{"formula": "diamond cubic Si", "sg": "Fd-3m", "case": "C on Si's site next to N on Si's site, charge 0, spin 1/2, about C3v symmetry, nucleus: Si with 4 Si at 2.35 to 2.38 Å, 3.38 Å from the atom with the most spin, mean of 3 alike", "xc": "HSE06", "remark": "sensitive to the k-mesh; rough, as it's sensitive to the k-mesh; the isotropic part lacks core polarization", "²⁹Si isotropic hf coupling (Axx + Ayy + Azz)/3 [MHz]": -35.0, "²⁹Si dipolar hyperfine coupling T (A∥ = a_iso + 2T) [MHz]": -7.22}
{"formula": "bixbyite indium oxide", "sg": "No. 206", "case": "substitutional Nb on the In site, In site with C2 symmetry, charge state +2, free-carrier scattering neglected, defect concentration 1 × 10²⁰ cm⁻³", "xc": "r²SCAN + T-matrix and Boltzmann transport", "remark": "this method missed its lab check on dopants that give free carriers; the defect's scattering is probably a little low", "κ_lat(200 K) [W/mK]": 20.3, "κ_lat(400 K) [W/mK]": 9.10, "κ_lat(600 K) [W/mK]": 6.11}